{"formula": "AlNi2V", "sg": "Fm-3m", "case": "neutral Ni vacancy (Vac_Ni)", "xc": "DFT (r2SCAN)", "total magnetic moment difference (cell with one vacancy minus perfect cell) [μB]": 0.00}
{"formula": "GaPSr", "sg": "Pnma", "case": "neutral Ga vacancy (V_Ga)", "xc": "DFT (r2SCAN)", "total magnetic moment difference (cell with one vacancy minus perfect cell) [μB]": 0.00}
{"formula": "Ba9Nb10O30", "sg": "P-1", "case": "neutral Nb vacancy (V_Nb)", "xc": "DFT (r2SCAN)", "total magnetic moment difference (cell with one vacancy minus perfect cell) [μB]": 0.00}
{"formula": "Sc4HfN5", "sg": "Immm", "case": "neutral N vacancy", "xc": "DFT (r2SCAN)", "total magnetic moment difference (cell with one vacancy minus perfect cell) [μB]": 0.00}
{"formula": "Mg3MnTe4", "sg": "I-42m", "case": "neutral Te vacancy", "xc": "r²SCAN+rVV10", "total magnetic moment difference (cell with one vacancy minus perfect cell) [μB]": 0.00}
{"formula": "wolframite InTaO4", "sg": "P2/c", "case": "neutral O vacancy", "xc": "DFT (r2SCAN)", "total magnetic moment difference (cell with one vacancy minus perfect cell) [μB]": 0.00}
{"formula": "Y2AlTe", "sg": "R-3m", "case": "neutral Al vacancy", "xc": "DFT (r2SCAN)", "total magnetic moment difference (cell with one vacancy minus perfect cell) [μB]": 0.00}
{"formula": "sphalerite zinc(II) selenide", "case": "neutral Zn vacancy (V_Zn)", "xc": "DFT (r2SCAN)", "total magnetic moment difference (cell with one vacancy minus perfect cell) [μB]": 0.00}
{"formula": "FeNi2", "sg": "I41/amd", "case": "neutral Ni vacancy (V_Ni)", "xc": "DFT (r2SCAN)", "total magnetic moment difference (cell with one vacancy minus perfect cell) [μB]": -0.40}
{"formula": "BiBrMgS2", "sg": "C2/m", "case": "neutral Bi vacancy (V_Bi)", "xc": "DFT (r2SCAN)", "total magnetic moment difference (cell with one vacancy minus perfect cell) [μB]": 1}
{"formula": "CaNi2Si", "sg": "P63/mmc", "case": "neutral Ni vacancy (V_Ni)", "xc": "DFT (LDA)", "total magnetic moment difference (cell with one vacancy minus perfect cell) [μB]": 0.00}
{"formula": "Si2ON2", "sg": "Cmc21", "case": "neutral O vacancy", "xc": "DFT (r2SCAN)", "total magnetic moment difference (cell with one vacancy minus perfect cell) [μB]": 0.00}
{"formula": "O4TiW", "sg": "P2/m", "case": "neutral Ti vacancy (V_Ti)", "xc": "r²SCAN+U", "total magnetic moment difference (cell with one vacancy minus perfect cell) [μB]": 0.00}
{"formula": "orthorhombic lithium magnesium nitride", "case": "neutral Mg vacancy (V_Mg)", "xc": "DFT (r2SCAN)", "total magnetic moment difference (cell with one vacancy minus perfect cell) [μB]": 1.75}
{"formula": "In2AlN3", "sg": "Cmc21", "case": "neutral N vacancy", "xc": "DFT (r2SCAN)", "total magnetic moment difference (cell with one vacancy minus perfect cell) [μB]": 0.00}
{"formula": "AgInSeTe", "sg": "I212121", "case": "neutral Se vacancy (V_Se)", "xc": "r²SCAN+rVV10", "total magnetic moment difference (cell with one vacancy minus perfect cell) [μB]": 0.00}
{"formula": "Sr2HoIrO6", "sg": "C2/m", "case": "neutral O vacancy", "xc": "DFT (r2SCAN)", "remark": "4f moments left out", "total magnetic moment difference (cell with one vacancy minus perfect cell) [μB]": 0.00}
{"formula": "silver metagermanate", "sg": "P212121", "case": "neutral O vacancy (V_O)", "xc": "hybrid DFT (HSE06)", "total magnetic moment difference (cell with one vacancy minus perfect cell) [μB]": 0.00}
{"formula": "CuLiO", "sg": "I4/mmm", "case": "neutral O vacancy (V_O)", "xc": "DFT (r2SCAN)", "total magnetic moment difference (cell with one vacancy minus perfect cell) [μB]": 0.00}
{"formula": "monoclinic zinc tungstate", "case": "neutral W vacancy (V_W)", "xc": "DFT (r2SCAN)", "total magnetic moment difference (cell with one vacancy minus perfect cell) [μB]": 0.00}
{"formula": "Ca2S5Sb2", "sg": "P21/c", "case": "neutral Sb vacancy (V_Sb)", "xc": "r²SCAN+rVV10", "total magnetic moment difference (cell with one vacancy minus perfect cell) [μB]": 1}
{"formula": "Bi2Pb3Se6", "sg": "R-3m", "case": "neutral Se vacancy (V_Se)", "xc": "HSE06+D3", "total magnetic moment difference (cell with one vacancy minus perfect cell) [μB]": 0.00}
{"formula": "Cu2Se2SnTe", "sg": "Imm2", "case": "neutral Cu vacancy (V_Cu)", "xc": "DFT (r2SCAN)", "total magnetic moment difference (cell with one vacancy minus perfect cell) [μB]": 0.00}
{"formula": "Ba4O12TiZr3", "sg": "I4mm", "case": "neutral O vacancy (V_O)", "xc": "DFT (r2SCAN)", "total magnetic moment difference (cell with one vacancy minus perfect cell) [μB]": 1.19}
{"formula": "cadmium germanium phosphide chalcopyrite", "case": "neutral Cd vacancy (V_Cd)", "xc": "r²SCAN+rVV10", "remark": "unsure", "total magnetic moment difference (cell with one vacancy minus perfect cell) [μB]": 0.00}
{"formula": "MnFeSi2", "sg": "P21", "case": "neutral Mn vacancy", "xc": "DFT (r2SCAN)", "total magnetic moment difference (cell with one vacancy minus perfect cell) [μB]": -2.88}
{"formula": "O8Si2V3", "sg": "Pc", "case": "neutral vanadium vacancy (Vac_V)", "xc": "r²SCAN+U", "total magnetic moment difference (cell with one vacancy minus perfect cell) [μB]": 3}
{"formula": "Li2Cu4S3", "sg": "C2/m", "case": "neutral Cu vacancy", "xc": "DFT (r2SCAN)", "total magnetic moment difference (cell with one vacancy minus perfect cell) [μB]": 0.00}
{"formula": "příbramite (CuSbSe2)", "sg": "Pnma", "case": "neutral Sb vacancy", "xc": "r²SCAN+rVV10", "total magnetic moment difference (cell with one vacancy minus perfect cell) [μB]": 0.00}
{"formula": "V6O13", "sg": "C2/m", "case": "neutral V vacancy", "xc": "r²SCAN+U", "total magnetic moment difference (cell with one vacancy minus perfect cell) [μB]": -5}
{"formula": "Fe11Si5", "sg": "Pm-3m", "case": "neutral Fe vacancy (V_Fe)", "xc": "DFT (r2SCAN)", "total magnetic moment difference (cell with one vacancy minus perfect cell) [μB]": 2.02}
{"formula": "S2SeZn3", "sg": "Cc", "case": "neutral Zn vacancy (V_Zn)", "xc": "DFT (r2SCAN)", "total magnetic moment difference (cell with one vacancy minus perfect cell) [μB]": 0.00}